Calculated properties

[PBE0-D3(BJ)//ωB97X-D3(BJ)] the gas-phase abstraction Sc(Me-amd)Cp2 + CH3 → Sc(CH3NC(CH3)NCH2)Cp2 + CH4, Me-amd: N,N'-dimethylacetamidinate (remark: the same calculation in ωB97M-V missed its lab check on transition metals' reaction enthalpies): ΔrH(298 K) = -85.6 kJ mol⁻¹
[PW6B95-D3(BJ)//ωB97X-D3(BJ)] gas-phase proton-transfer reaction NbHF4 + H2 → NbH2F3 + HF (remark: the same calculation in ωB97M-V missed its lab check on transition metals' reaction enthalpies): ΔrH(298 K) = 162.4 kJ mol⁻¹
[ωB97M-V//ωB97X-D3(BJ)] metathesis reaction HfH3I + BH3 → HfH4 + BH2I in the gas phase (remark: not checked against measurements): ΔrH(298 K) = 128.0 kJ mol⁻¹, Gibbs free energy of reaction at 100 °C and 1 bar = 128.5 kJ mol⁻¹, Gibbs free energy of reaction at 200 °C and 1 bar = 128.7 kJ mol⁻¹, Gibbs free energy of reaction at 300 °C and 1 bar = 128.9 kJ mol⁻¹, Gibbs free energy of reaction at 400 °C and 1 bar = 129.1 kJ mol⁻¹
[ωB97M-V//ωB97X-D3(BJ)] formation of SiH(CH3)2(N(CH3)2) and GeH3CH3 by gas-phase ligand metathesis of Si(CH3)3(N(CH3)2) with GeH4 (remark: not checked against measurements): ΔrH(298 K) = 21.1 kJ mol⁻¹, Gibbs free energy of reaction at 100 °C and 1 bar = 12.8 kJ mol⁻¹, Gibbs free energy of reaction at 200 °C and 1 bar = 10.6 kJ mol⁻¹, Gibbs free energy of reaction at 300 °C and 1 bar = 8.5 kJ mol⁻¹, Gibbs free energy of reaction at 400 °C and 1 bar = 6.3 kJ mol⁻¹
[ωB97M-V//ωB97X-D3(BJ)] gas-phase protolysis InCp + N2H4 → In(NH2NH) + CpH: ΔrH(298 K) = 109.8 kJ mol⁻¹, Gibbs free energy of reaction at 100 °C and 1 bar = 100.9 kJ mol⁻¹, Gibbs free energy of reaction at 200 °C and 1 bar = 98.5 kJ mol⁻¹, Gibbs free energy of reaction at 300 °C and 1 bar = 96.1 kJ mol⁻¹, Gibbs free energy of reaction at 400 °C and 1 bar = 93.7 kJ mol⁻¹
[PW6B95-D3(BJ)//ωB97X-D3(BJ)] the gas-phase protolysis Al(NH2)2F + NH3 → Al(NH2)3 + HF: ΔrH(298 K) = 104.9 kJ mol⁻¹
[PBE0-D3(BJ)//ωB97X-D3(BJ)] gas-phase reaction MoH2Cp2 + cyclo[NHSiH2NHSiH2] → MoH(cyclo[NSiH2NHSiH2])Cp2 + H2, second reactant: a molecular model of a silazane ring of two Si; surface modeled: silicon nitride (remark: not checked against measurements; a structure keeps a stray imaginary mode): ΔrH(298 K) = 26.5 kJ mol⁻¹
[CCSD(T)//ωB97X-D3(BJ)] metathesis reaction SiH2I2 + Al(C2H5)3 → SiH2ICH2CH3 + Al(C2H5)2I in the gas phase (remark: not checked against measurements): ΔrH(298 K) = -105.9 kJ mol⁻¹
[PBE0-D3(BJ)//ωB97X-D3(BJ)] gas-phase reaction Hf(CH3)2Cp2 + Si(OH)(OSiH3)3 → Hf(CH3)2Cp(OH) + Si(OSiH3)3(cyclo[CHCHCHCHCH]), second reactant: a molecular model of a lone silanol; surface modeled: silica (remark: not checked against measurements): ΔrH(298 K) = 97.1 kJ mol⁻¹
[r²SCAN-D4//ωB97X-D3(BJ)] insertion channel of the gas-phase SiHCl + ScBr3 reaction leading to Sc(SiHBrCl)Br2 (remark: the same calculation in ωB97M-V missed its lab check on transition metals' reaction enthalpies; a species has a lower isomer; the bond is only partly broken in the product): ΔrH(298 K) = -149.3 kJ mol⁻¹
[PW6B95-D3(BJ)//ωB97X-D3(BJ)] the gas-phase oxidative addition Rh(C2H4)(acac) + GeH4 → RhH(C2H4)(GeH3)(acac), acac: acetylacetonate (remark: the same calculation in ωB97M-V missed its lab check on transition metals' reaction enthalpies; the bond is only partly broken in the product): ΔrH(298 K) = -135.5 kJ mol⁻¹
[PW6B95-D3(BJ)//ωB97X-D3(BJ)] gas-phase abstraction Cu(P(CH3)3)(acac) + Cl → Cu(P(CH2)(CH3)2)(acac) + HCl, acac: acetylacetonate (remark: the same calculation in ωB97M-V missed its lab check on transition metals' reaction enthalpies): ΔrH(298 K) = -25.5 kJ mol⁻¹
[CCSD(T)//ωB97X-D3(BJ)] insertion channel of the gas-phase SiCl2 + SiH(CH3)3 reaction leading to CH3Si(CH3)2SiHCl2: ΔrH(298 K) = -142.8 kJ mol⁻¹
[ωB97M-V//ωB97X-D3(BJ)] gas-phase proton-transfer reaction HfCl3F + HCl → HfCl4 + HF (remark: this method missed its lab check on transition metals' reaction enthalpies): ΔrH(298 K) = 25.4 kJ mol⁻¹, Gibbs free energy of reaction at 100 °C and 1 bar = 31.2 kJ mol⁻¹, Gibbs free energy of reaction at 200 °C and 1 bar = 33.0 kJ mol⁻¹, Gibbs free energy of reaction at 300 °C and 1 bar = 34.8 kJ mol⁻¹, Gibbs free energy of reaction at 400 °C and 1 bar = 36.6 kJ mol⁻¹
[ωB97M-V//ωB97X-D3(BJ)] Rh(Me-amd)(CO)2 + Cl2 → Rh(Me-amd)Cl2(CO)2 oxidative addition in the gas phase, Me-amd: N,N'-dimethylacetamidinate (remark: this method missed its lab check on transition metals' reaction enthalpies; a species has a lower, rearranged form; the path may end in a higher isomer of the product): ΔrH(298 K) = -213.0 kJ mol⁻¹, Gibbs free energy of reaction at 100 °C and 1 bar = -153.4 kJ mol⁻¹, Gibbs free energy of reaction at 200 °C and 1 bar = -137.3 kJ mol⁻¹, Gibbs free energy of reaction at 300 °C and 1 bar = -121.4 kJ mol⁻¹, Gibbs free energy of reaction at 400 °C and 1 bar = -105.5 kJ mol⁻¹
[PBE0-D3(BJ)//ωB97X-D3(BJ)] metathesis reaction ZrF4 + SiCl4 → ZrClF3 + SiCl3F in the gas phase (remark: not checked against measurements): ΔrH(298 K) = -25.7 kJ mol⁻¹
[r²SCAN-D4//ωB97X-D3(BJ)] the gas-phase ligand exchange Rh(Me-amd)(CO)2 + Zn(C2H5)2 → Rh(C2H5)(CO)2 + Zn(Me-amd)(C2H5), Me-amd: N,N'-dimethylacetamidinate (remark: not checked against measurements): ΔrH(298 K) = 22.0 kJ mol⁻¹
[ωB97M-V//ωB97X-D3(BJ)] gas-phase proton-transfer reaction Hf(CH3O)2(NH2)2 + NH3 → Hf(CH3O)(NH2)3 + CH3OH (remark: this method missed its lab check on transition metals' reaction enthalpies): ΔrH(298 K) = 72.8 kJ mol⁻¹, Gibbs free energy of reaction at 100 °C and 1 bar = 69.4 kJ mol⁻¹, Gibbs free energy of reaction at 200 °C and 1 bar = 67.5 kJ mol⁻¹, Gibbs free energy of reaction at 300 °C and 1 bar = 65.3 kJ mol⁻¹, Gibbs free energy of reaction at 400 °C and 1 bar = 62.9 kJ mol⁻¹
[PW6B95-D3(BJ)//ωB97X-D3(BJ)] the gas-phase protolysis In(CH3)2(NH2) + NH3 → In(CH3)(NH2)2 + CH4: ΔrH(298 K) = -32.4 kJ mol⁻¹
[PBE0-D3(BJ)//ωB97X-D3(BJ)] metathesis reaction Co(CH2CHCH2)(CO)3 + SiCl4 → CoCl(CO)3 + SiCl3CH2CHCH2 in the gas phase (remark: not checked against measurements): ΔrH(298 K) = 2.8 kJ mol⁻¹
[PBE0-D3(BJ)//ωB97X-D3(BJ)] gas-phase protolysis Cu(hfac)(vtms) + CH3OH → Cu(CH3O)(vtms) + Hhfac, Hhfac: hexafluoroacetylacetone (enol), hfac: hexafluoroacetylacetonate, vtms: vinyltrimethylsilane, SiC5H12 (remark: the same calculation in ωB97M-V missed its lab check on transition metals' reaction enthalpies): ΔrH(298 K) = 136.7 kJ mol⁻¹
[PW6B95-D3(BJ)//ωB97X-D3(BJ)] abstraction reaction Ru(cymene)(chd) + CH3 -> Ru(cyclo[C(CH(CH3)2)CHCHC(CH2)CHCH])(chd) + CH4 (gas phase), chd: 1,3-cyclohexadiene, cymene: p-cymene (remark: the same calculation in ωB97M-V missed its lab check on transition metals' reaction enthalpies): ΔrH(298 K) = -66.4 kJ mol⁻¹
[ωB97M-V//ωB97X-D3(BJ)] gas-phase ligand exchange Ni(acac)2 + Si2H6 → NiH(acac) + CH3C(O)CHC(CH3)OSiH2SiH3, acac: acetylacetonate (remark: not checked against measurements; a ground state's spin is unsure): ΔrH(298 K) = 132.6 kJ mol⁻¹, Gibbs free energy of reaction at 100 °C and 1 bar = 122.1 kJ mol⁻¹, Gibbs free energy of reaction at 200 °C and 1 bar = 118.9 kJ mol⁻¹, Gibbs free energy of reaction at 300 °C and 1 bar = 115.5 kJ mol⁻¹, Gibbs free energy of reaction at 400 °C and 1 bar = 112.0 kJ mol⁻¹
[ωB97M-V//ωB97X-D3(BJ)] gas-phase proton-transfer reaction HfH2I2 + H2 → HfH3I + HI (remark: this method missed its lab check on transition metals' reaction enthalpies): ΔrH(298 K) = 183.7 kJ mol⁻¹, Gibbs free energy of reaction at 100 °C and 1 bar = 174.5 kJ mol⁻¹, Gibbs free energy of reaction at 200 °C and 1 bar = 171.9 kJ mol⁻¹, Gibbs free energy of reaction at 300 °C and 1 bar = 169.4 kJ mol⁻¹, Gibbs free energy of reaction at 400 °C and 1 bar = 167.0 kJ mol⁻¹
[PW6B95-D3(BJ)//ωB97X-D3(BJ)] the gas-phase protolysis Ti(N(CH3)2)4 + (CH3)3CNH2 → Ti((CH3)3CNH)(N(CH3)2)3 + HN(CH3)2 (remark: the same calculation in ωB97M-V missed its lab check on transition metals' reaction enthalpies): ΔrH(298 K) = 1.4 kJ mol⁻¹
[ωB97M-V//ωB97X-D3(BJ)] the gas-phase protolysis HfCl4 + CH3C(O)OH → Hf(CH3C(O)O)Cl3 + HCl (remark: this method missed its lab check on transition metals' reaction enthalpies): ΔrH(298 K) = -21.0 kJ mol⁻¹, Gibbs free energy of reaction at 100 °C and 1 bar = -18.0 kJ mol⁻¹, Gibbs free energy of reaction at 200 °C and 1 bar = -16.8 kJ mol⁻¹, Gibbs free energy of reaction at 300 °C and 1 bar = -15.7 kJ mol⁻¹, Gibbs free energy of reaction at 400 °C and 1 bar = -14.6 kJ mol⁻¹
[ωB97M-V//ωB97X-D3(BJ)] gas-phase protolysis MoH2(EtCp)2 + HCOOH → MoH(EtCp)2(HCOO) + H2 (remark: this method missed its lab check on transition metals' reaction enthalpies): ΔrH(298 K) = -25.3 kJ mol⁻¹, Gibbs free energy of reaction at 100 °C and 1 bar = -1.5 kJ mol⁻¹, Gibbs free energy of reaction at 200 °C and 1 bar = 4.7 kJ mol⁻¹, Gibbs free energy of reaction at 300 °C and 1 bar = 10.4 kJ mol⁻¹, Gibbs free energy of reaction at 400 °C and 1 bar = 16.0 kJ mol⁻¹
[PW6B95-D3(BJ)//ωB97X-D3(BJ)] gas-phase proton-transfer reaction Ga(NH2)F2 + NH3 → Ga(NH2)2F + HF: ΔrH(298 K) = 45.0 kJ mol⁻¹
[ωB97M-V//ωB97X-D3(BJ)] protolytic ligand exchange Al(CH3CH(CH3)O)(CH3)(NH2) + NH3 → Al(CH3CH(CH3)O)(NH2)2 + CH4 in the gas phase: ΔrH(298 K) = -82.4 kJ mol⁻¹, Gibbs free energy of reaction at 100 °C and 1 bar = -78.5 kJ mol⁻¹, Gibbs free energy of reaction at 200 °C and 1 bar = -77.9 kJ mol⁻¹, Gibbs free energy of reaction at 300 °C and 1 bar = -77.3 kJ mol⁻¹, Gibbs free energy of reaction at 400 °C and 1 bar = -76.8 kJ mol⁻¹
[r²SCAN-D4//ωB97X-D3(BJ)] gas-phase abstraction MoHCp(CO)3 + O → MoCp(CO)3 + OH (remark: the same calculation in ωB97M-V missed its lab check on transition metals' reaction enthalpies): ΔrH(298 K) = -153.9 kJ mol⁻¹
[ωB97M-V//ωB97X-D3(BJ)] metathesis reaction MoHF5 + BH3 → MoH2F4 + BH2F in the gas phase (remark: not checked against measurements; a species has a lower, rearranged form): ΔrH(298 K) = -103.3 kJ mol⁻¹, Gibbs free energy of reaction at 100 °C and 1 bar = -110.2 kJ mol⁻¹, Gibbs free energy of reaction at 200 °C and 1 bar = -112.0 kJ mol⁻¹, Gibbs free energy of reaction at 300 °C and 1 bar = -113.7 kJ mol⁻¹, Gibbs free energy of reaction at 400 °C and 1 bar = -115.5 kJ mol⁻¹
[PBE0-D3(BJ)//ωB97X-D3(BJ)] gas-phase reaction MoCl5 + SiH3OH → Mo(OSiH3)Cl4 + HCl, second reactant: a molecular model of a lone silanol, in its smallest model; surface modeled: silica (remark: not checked against measurements): ΔrH(298 K) = -32.7 kJ mol⁻¹